First-principles data

Task: estimate the r²SCAN result for tantalum trialuminide (I4/mmm, no. 139) (D022 structure, in uniaxial strain normal to (110), lateral lattice held).
Answer: volume change (at 18% tensile strain) 18.0 %, volume change (at 21% tensile strain) 21.0 %, volume change (at 24% tensile strain) 24.0 % and volume change (at 27% tensile strain) 27.0 %

Task: estimate the r²SCAN result for gallium(III) antimonide (F-43m, no. 216) (in uniaxial strain normal to (111), lateral lattice held).
Answer: volume change (at 1.2% tensile strain) 1.2 %, volume change (at 3% tensile strain) 3.0 %, volume change (at 6% tensile strain) 6.0 %, volume change (at 9% tensile strain) 9.0 %, volume change (at 12% tensile strain) 12.0 % and volume change (at 15% tensile strain) 15.0 %